With HSE06 (relaxed in HSE06), we obtain for F-doped amorphous In-Zn-O (one F_O, In:Zn = 1:3) (remark: a learned potential made the glass; not checked against measurements; some sites trap no further electrons; some of its traps are shallow in r2SCAN, and may ionise in a larger cell) a standard deviation over sites of the Fermi level at which charge states +1 and -1 have equal formation energy of 0.38 eV.